DFT results

formula	space group	case	theory	result
A15 triniobium tin	-	As_{Nb}, on 1 of 24 sublattice sites	DFT-PBEsol	substitution energy E_sub 0.0 eV
intermetallic Pd2Cu7	P-31m	(11-20) surface plane, 4.5 Å thick film	DFT-r2SCAN	mean NN distance 2.450 Å; film thickness measured between the outermost atomic centers 3.460 Å; minimum atomic pair distance r_min 2.405 Å
BaSr3Ni2Bi2O12	P-4m2	-	DFT-PBEsol	V/N 13 Å³ per atom
manganese rhodium germanide Mn2Rh3Ge	Cmmm	(010) surface plane, 6.4 Å thick film	DFT-r2SCAN	E_vac − E_F 4.6 eV